A two-dimensional structure of ordered SnSe0.25S0.75Te was studied in MACE-MPA-0 (machine-learned potential), where its ΔE_mix vs. isostructural 2D SnSeTe and 2D SnSTe equals 0.569 meV atom⁻¹. A two-dimensional structure of ordered SnSe0.75S0.25Te was studied in MACE-MPA-0 (machine-learned potential), where its ΔE_mix vs. isostructural 2D SnSeTe and 2D SnSTe equals 0.515 meV atom⁻¹.